compound; symmetry; method; remark; enthalpy of mixing ΔH_mix from the P6322 end members BaAl2O4 and BaIn2O4 [meV per atom]
ordered BaAl1.5In0.5O4; P3; MACE-MPA-0 (machine-learned potential); doubtful: the cell and its end members may not have kept one structure; 6.144